First-principles data

When orthorhombic WIrO4 (space group Pmmm) (+1% [100] uniaxial strain) is calculated with DFT (PBE), the longest distance from W to its first shell of neighbours is 2.062 Å.

We ran DFT (PBE) on orthorhombic Nb2WMo (space group Pmm2) (at p = 4 GPa) and found that its longest distance from W to its first shell of neighbours is 2.807 Å and its change in volume is -1.711 %.

We ran PBE+D3(BJ) on orthorhombic WMo3S8 (space group Pmm2) (biaxial ε_∥ = -3%, (010) plane) and found that its longest distance from W to its first shell of neighbours is 2.387 Å and its strain normal to the (010) plane is 1.053 %.

We ran r2SCAN+D3(BJ) on orthorhombic tungsten ditelluride (space group Pmn21) (+2% [010] uniaxial strain) and found that its longest distance from W to its first shell of neighbours is 2.875 Å and its mean transverse strain is -0.582 %.

We ran DFT (PBEsol) on orthorhombic WTiSi2 (space group Pmc21) (+1% [001] uniaxial strain) and found that its longest distance from W to its first shell of neighbours is 2.602 Å and its mean transverse strain is -0.344 %.

We ran r2SCAN meta-GGA on orthorhombic WMo (space group Ama2) (+1.2% [010] uniaxial strain) and found that its longest distance from W to its first shell of neighbours is 3.122 Å and its mean transverse strain is -0.406 %.

We ran r2SCAN meta-GGA on Ti2VWSi8 (space group C222) and found that its longest distance from W to its first shell of neighbours is 2.801 Å.

When Hf2WVO8 (space group C2/m) (-3% biaxial strain in the (001) plane) is calculated with DFT (PBE), the longest distance from W to its first shell of neighbours is 1.997 Å and the strain normal to the (001) plane is 3.585 %.

When monoclinic WSi3O8 (space group C2) (-1% [001] uniaxial strain) is calculated with DFT (PBEsol), the longest distance from W to its first shell of neighbours is 1.873 Å and the mean transverse strain is 0.080 %.

When orthorhombic WCrGe2Si2 (space group Amm2) (biaxial ε_∥ = +3%, (001) plane) is calculated with DFT (PBE), the longest distance from W to its first shell of neighbours is 2.713 Å and the strain normal to the (001) plane is -1.177 %.

We ran DFT (PBEsol) on monoclinic CuGaW2O8 (space group P2) (biaxial ε_∥ = +1.5%, (001) plane) and found that its longest distance from W to its first shell of neighbours is 2.051 Å and its strain normal to the (001) plane is -1.208 %.

We ran DFT (PBE) on orthorhombic WMoN2 (space group Pmm2) (-1% [001] uniaxial strain) and found that its longest distance from W to its first shell of neighbours is 2.199 Å and its mean transverse strain is 0.228 %.

When PbWS2Se2 (space group P2/m) (+0.8% uniaxial strain along [001]) is calculated with rev-vdW-DF2, the longest distance from W to its first shell of neighbours is 2.514 Å and the mean transverse strain is -0.383 %.

We ran DFT (PBE) on CoWP (space group Pnma) and found that its longest distance from W to its first shell of neighbours is 3.095 Å.

We ran DFT (PBEsol) on orthorhombic HfTiW2Mo2 (space group Imm2) (biaxial ε_∥ = +2%, (001) plane) and found that its longest distance from W to its first shell of neighbours is 2.704 Å and its strain normal to the (001) plane is -2.201 %.

When W4S5Te3 (space group Cm) (-3.6% biaxial strain in the (100) plane) is calculated with PBE+D3(BJ), the longest distance from W to its first shell of neighbours is 2.723 Å and the strain normal to the (100) plane is 1.514 %.